DFT results

- (201) facet of antipolar orthorhombic Hf0.5Zr0.5O2 (Pbca), long axis along a, Δμ_H2O = -1.0 eV relative to an isolated molecule's energy at 0 K, lowest-energy termination: r2SCAN+rVV10 (remark: not checked against measurements) water surface coverage 8.0 H2O per nm²